With AFQMC, we obtain for Tl2HSBr [P4mm] an E_coh of 2.827 eV/atom. With DFT (PBEsol), we obtain for MoN [P63/mmc] (+0.75% uniaxial strain along [0001]) a ρ(300 K) of 15.2 μΩ cm. With SevenNet-0 (machine-learned potential), we obtain for In2SSe2 [Cm] a lowest zone-centre optic mode frequency (negative when imaginary) of 33.81 cm-1. With HSE12, we obtain for GaAl5N5P [P3m1] (+2% isotropic strain within the (0001) plane) a calculated VBM–CBM gap of 0.00 eV. Calculations on the cadmium mercury zinc telluride CdHgZn2Te4 [P-4m2] with PBEsol+D3 yield an elastic Debye temperature θ_D of 143.9 K. With LDA (VWN), we obtain for the tin silicide SnSi2 [I-4m2] a calculated VBM–CBM gap of 0.20 eV. Calculations on chalcopyrite CuGaSe2 [I-42d] (at 0.5 GPa) with HSE06 hybrid DFT yield a calculated VBM–CBM gap of 1.40 eV. Experimentally, CuGaSe2 (chalcopyrite, I-42d) at ambient pressure has a band gap of 1.67 eV (direct). Calculations on intermetallic MgPt2Ni [Cmmm] with mBEEF yield a formation energy of -0.56 eV/atom. Calculations on ordered In0.4Al0.6P [I-4m2] with DFT (PBEsol) yield a S-wave velocity of the polycrystalline material of 3.369 km s⁻¹ and an elastic Debye temperature θ_D of 397.3 K. With DFT (PBEsol), we obtain for NbPd2Zn3 [P4mm] a lowest zone-centre optic mode frequency (negative when imaginary) of 79.26 cm-1. With vdW-DF2, we obtain for intermetallic NbAl [P63/mmc] a ρλ figure of merit for basal-plane transport of 8.929 10⁻¹⁶ Ω m² and a (ρλ)_c of 19.30 10⁻¹⁶ Ω m². Calculations on La2NCl [R-3m] with r2SCAN meta-GGA yield a ρ(300 K) of 38.1 μΩ cm.